First-principles data

TaNb2Ga2 (P4/mbm)
functional: r2SCAN meta-GGA
ω_p: 3.71 eV
r.m.s. Fermi speed: 5.01 ×10⁵ m/s
ρ·λ: 18.9 ×10⁻¹⁶ Ω m²
smallest principal plasma frequency: 3.00 eV
plasma frequency along the direction where it is highest: 4.83 eV
resistivity–mean free path product along the best axis: 11.2 ×10⁻¹⁶ Ω m²

Y2CuSb (Amm2)
functional: r2SCAN meta-GGA
ω_p: 2.32 eV
r.m.s. Fermi speed: 3.31 ×10⁵ m/s
ρ·λ: 32.7 ×10⁻¹⁶ Ω m²
smallest principal plasma frequency: 1.22 eV
plasma frequency along the direction where it is highest: 2.76 eV
resistivity–mean free path product along the best axis: 22.7 ×10⁻¹⁶ Ω m²

Sr2BiPdO6 (P21/c)
functional: r2SCAN meta-GGA
ω_p: 2.49 eV
r.m.s. Fermi speed: 4.28 ×10⁵ m/s
ρ·λ: 34.6 ×10⁻¹⁶ Ω m²
smallest principal plasma frequency: 2.44 eV
plasma frequency along the direction where it is highest: 2.57 eV
resistivity–mean free path product along the best axis: 33.4 ×10⁻¹⁶ Ω m²

Ti2NbPt3 (Imma)
functional: r2SCAN meta-GGA
ω_p: 4.78 eV
r.m.s. Fermi speed: 4.52 ×10⁵ m/s
ρ·λ: 10.7 ×10⁻¹⁶ Ω m²
smallest principal plasma frequency: 4.08 eV
plasma frequency along the direction where it is highest: 5.59 eV
resistivity–mean free path product along the best axis: 8.12 ×10⁻¹⁶ Ω m²

GdB6 (Pm-3m)
functional: r2SCAN meta-GGA
ω_p: 4.92 eV
r.m.s. Fermi speed: 7.80 ×10⁵ m/s
ρ·λ: 16.4 ×10⁻¹⁶ Ω m²

La6IrSn2 (P-62m)
functional: r2SCAN meta-GGA
ω_p: 1.29 eV
r.m.s. Fermi speed: 1.40 ×10⁵ m/s
ρ·λ: 46.1 ×10⁻¹⁶ Ω m²
smallest principal plasma frequency: 1.20 eV
plasma frequency along the direction where it is highest: 1.46 eV
resistivity–mean free path product along the best axis: 36.1 ×10⁻¹⁶ Ω m²

LaPd2SnSb (P4/nmm)
functional: r2SCAN meta-GGA
ω_p: 4.16 eV
r.m.s. Fermi speed: 4.92 ×10⁵ m/s
ρ·λ: 16.3 ×10⁻¹⁶ Ω m²
smallest principal plasma frequency: 2.48 eV
plasma frequency along the direction where it is highest: 4.78 eV
resistivity–mean free path product along the best axis: 12.5 ×10⁻¹⁶ Ω m²

Rh3PtB2 (Pm)
functional: r2SCAN meta-GGA
ω_p: 4.43 eV
r.m.s. Fermi speed: 3.91 ×10⁵ m/s
ρ·λ: 10.8 ×10⁻¹⁶ Ω m²
smallest principal plasma frequency: 3.75 eV
plasma frequency along the direction where it is highest: 5.35 eV
resistivity–mean free path product along the best axis: 8.20 ×10⁻¹⁶ Ω m²

Sc2Ta4C3P3 (C2/c)
functional: r2SCAN meta-GGA
ω_p: 3.17 eV
r.m.s. Fermi speed: 4.53 ×10⁵ m/s
ρ·λ: 22.9 ×10⁻¹⁶ Ω m²
smallest principal plasma frequency: 2.31 eV
plasma frequency along the direction where it is highest: 3.57 eV
resistivity–mean free path product along the best axis: 18.1 ×10⁻¹⁶ Ω m²

YAuAl3 (Pnma)
functional: r2SCAN meta-GGA
ω_p: 3.28 eV
r.m.s. Fermi speed: 5.29 ×10⁵ m/s
ρ·λ: 25.3 ×10⁻¹⁶ Ω m²
smallest principal plasma frequency: 2.44 eV
plasma frequency along the direction where it is highest: 4.41 eV
resistivity–mean free path product along the best axis: 14.0 ×10⁻¹⁶ Ω m²

MgRh6GeAs3 (P-6m2)
functional: r2SCAN meta-GGA
ω_p: 2.99 eV
r.m.s. Fermi speed: 3.43 ×10⁵ m/s
ρ·λ: 20.6 ×10⁻¹⁶ Ω m²
smallest principal plasma frequency: 2.95 eV
plasma frequency along the direction where it is highest: 3.05 eV
resistivity–mean free path product along the best axis: 19.2 ×10⁻¹⁶ Ω m²

Pd3Sn (Pmmn)
functional: r2SCAN meta-GGA
ω_p: 6.01 eV
r.m.s. Fermi speed: 7.86 ×10⁵ m/s
ρ·λ: 10.9 ×10⁻¹⁶ Ω m²
smallest principal plasma frequency: 5.18 eV
plasma frequency along the direction where it is highest: 6.61 eV
resistivity–mean free path product along the best axis: 9.02 ×10⁻¹⁶ Ω m²